formula & space group & system & functional & result \\
\hline
Ba2 Cd1 Cu1 & P6$_{3}$/mmc & (0001) slab & r2SCAN+rVV10 & vacuum work function 2.5 eV \\
ullmannite-type PdSbS & - & (100) slab & RPBE & specific surface energy 0.3 J m-2 \\
Hf2Si & I4/mcm & - & r2SCAN+rVV10 & equilibrium crystal shape (ECS) elongation 1; equilibrium crystal shape (ECS) flatness 1.04; mean surface energy of the equilibrium morphology 2.55 J m-2; formation energy at a particle size of 5 nm -0.443 eV per atom; sphericity of the equilibrium crystal shape 0.96; contribution of {001} to the surface area of the equilibrium crystal shape (ECS) 3.9 % \\
Ge1 Li2 Te4 Zn1 & I$\bar{4}$ & - & r2SCAN & G-modulus 13 GPa; Young's modulus 35 GPa \\
H6 K1 Ru1 Y1 & F$\bar{4}$3m & - & r2SCAN & G-modulus 33 GPa; Young's modulus 84 GPa \\
Ga1 Nb5 Sn2 & I4/mcm & (211) slab & r2SCAN+rVV10 & vacuum work function 3.9 eV \\
Ge1 Ta3 & I$\bar{4}$ & (210) slab & r2SCAN & specific surface energy 2.5 J m-2 \\
C2 Se1 U2 & P$\bar{3}$m1 & - & r2SCAN+rVV10 & bulk modulus K 127 GPa \\